Simulation summary

- α-quartz SiO2 [P3221, no. 154], H-F pair (H_i–F_O), charge 0, atom: F with 1 Si at 1.59 Å, part of the defect: r²SCAN ΔSCF (remark: such values missed their lab check, which had only other elements) core-level F 1s binding-energy shift (relative to F on O's site at charge +1) -3.91 eV, initial-state part of the F 1s shift (relative to F on O's site at charge +1) -4.10 eV, final-state (screening) part of the F 1s shift (relative to F on O's site at charge +1) 0.19 eV
- bare Si(100) in the p(2×2) buckled-dimer reconstruction, F atom (bonded to Ta; F-Ta 1.88 Å; one of 3 alike) of intact adsorbed TaF5, 0.85 nm⁻² coverage: HSE06 ΔSCF on r²SCAN+rVV10 geometries (remark: not checked against measurements; partly dissociated, with a bond stretched by over 18%; less sure, as electrons probably drifted into a level that the hole pulls down) core-level F 1s binding-energy shift (relative to F bonded to Ta in gaseous TaF5, 1.84 Å from its heavy neighbour) -2.96 eV
- bare Cu(111), F atom (bonded to Ge, and to Cu of the surface; F-Ge 1.97 Å, F-surface Cu 2.01 Å; one of 2 alike) of intact adsorbed GeF4, coverage 1.14 per nm²: PBEsol ΔSCF on r²SCAN+rVV10 geometries (remark: not checked against measurements; at best metastable, as a reacted form is lower) core-level F 1s binding-energy shift (relative to F bonded to Ge in gaseous GeF4, after adding the adsorbate-free surface's work function) -5.90 eV
- hydroxyl-covered monoclinic HfO2(-111) with OH densities of 2.3 nm⁻² (terminal) and 2.3 nm⁻² (bridging), F atom (bonded to Cl) of intact adsorbed ClF3, 0.76 nm⁻² coverage: r²SCAN ΔSCF on r²SCAN+rVV10 geometries (remark: not checked against measurements; partly dissociated, with a bond stretched by over 18%; at best metastable, as a reacted form is lower; less sure, as electrons probably drifted into a level that the hole pulls down) core-level F 1s binding-energy shift (relative to F bonded to Cl in gaseous ClF3, 1.61 Å from its heavy neighbour) -5.67 eV, final-state (screening) part of the F 1s shift (relative to F bonded to Cl in gaseous ClF3, 1.61 Å from its heavy neighbour) -2.50 eV
- bare RuAl(110), F atom (in CF; bonded to C) of reacted CF2 (split into CF (on Ru) and F (on Al)), coverage 1.00 per nm²: r²SCAN ΔSCF on r²SCAN+rVV10 geometries (remark: not checked against measurements; other products may be lower) core-level F 1s binding-energy shift (relative to F bonded to C in gaseous CF2, after adding the adsorbate-free surface's work function) -4.85 eV, initial-state part of the F 1s shift (relative to F bonded to C in gaseous CF2, after adding the adsorbate-free surface's work function) -0.87 eV, final-state (screening) part of the F 1s shift (relative to F bonded to C in gaseous CF2, after adding the adsorbate-free surface's work function) -3.98 eV
- monoclinic ZrO2, F at an interstitial site, charge -1, atom: F with 3 Zr at 2.18 to 2.44 Å and 6 O at 2.28 to 2.62 Å, part of the defect: PBEsol ΔSCF on r²SCAN geometries (remark: such values missed their lab check, which had only other elements) core-level F 1s binding-energy shift (relative to F on O's site at charge +1) -1.86 eV
- bare amorphous InGaZnO4, F atom (bonded to Si, and to Ga of the surface) of intact adsorbed SiF4, coverage 0.86 per nm²: r²SCAN ΔSCF on r²SCAN+rVV10 geometries (remark: not checked against measurements; one small patch, and a learned potential made the glass) core-level F 1s binding-energy shift (relative to F bonded to Si in gaseous SiF4) -3.02 eV, initial-state part of the F 1s shift (relative to F bonded to Si in gaseous SiF4) -0.78 eV, final-state (screening) part of the F 1s shift (relative to F bonded to Si in gaseous SiF4) -2.24 eV
- (111) surface of TiN with a full oxygen overlayer where the next nitrogen layer would lie and hydrogen on every third oxygen atom, F atom (bonded to Ti of the surface; accepting an H bond from O) of reacted NF3 (split into F2N (on Ti) and F (on Ti)), 1.08 nm⁻² coverage: r²SCAN ΔSCF on r²SCAN+rVV10 geometries (remark: not checked against measurements; an idealized termination; other products may be lower) core-level F 1s binding-energy shift (relative to F bonded to N in gaseous NF3, after adding the adsorbate-free surface's work function) -6.75 eV, initial-state part of the F 1s shift (relative to F bonded to N in gaseous NF3, after adding the adsorbate-free surface's work function) -3.64 eV, final-state (screening) part of the F 1s shift (relative to F bonded to N in gaseous NF3, after adding the adsorbate-free surface's work function) -3.11 eV
- bare (010) surface of NiSi (space group Pnma, b < a and b < c), F atom (bonded to W; F-W 1.87 Å) of intact adsorbed WF6, 0.89 nm⁻² coverage: RPBE ΔSCF on r²SCAN+rVV10 geometries (remark: not checked against measurements; the thin slab distorts; the surface is metastable, as it has a lower form; partly dissociated, with a bond stretched by over 18%; at best metastable, as a reacted form is lower) core-level F 1s binding-energy shift (relative to F bonded to W in gaseous WF6, after adding the adsorbate-free surface's work function) -4.39 eV
- bare Ir(111), F atom (bonded to Mo; F-Mo 1.84 Å; one of 2 alike) of intact adsorbed MoF6, coverage 0.98 per nm²: PBEsol ΔSCF on r²SCAN+rVV10 geometries (remark: not checked against measurements; partly dissociated, with a bond stretched by over 18%) core-level F 1s binding-energy shift (relative to F bonded to Mo in gaseous MoF6, after adding the adsorbate-free surface's work function) -3.98 eV
- bare Ru(0001), F atom (in F4W; bonded to W; one of 2 alike) of the adsorbed product of the step WF5* → WF4* + F* (earlier: WF6 dissociates at its bond to F), coverage 0.99 per nm²: PBEsol ΔSCF on r²SCAN+rVV10 geometries (remark: not checked against measurements; the product may have lower forms) core-level F 1s binding-energy shift (relative to F bonded to W in gaseous WF6, after adding the adsorbate-free surface's work function) -3.47 eV
- pristine CoSi2(111) terminated by a complete Si–Co–Si triple layer, F atom (bonded to Si of the surface) of reacted SiF4 (split into F3Si (on Co) and F (on Si)), 0.91 nm⁻² coverage: PBEsol ΔSCF on r²SCAN+rVV10 geometries (remark: not checked against measurements; other products may be lower) core-level F 1s binding-energy shift (relative to F bonded to Si in gaseous SiF4, after adding the adsorbate-free surface's work function) -4.85 eV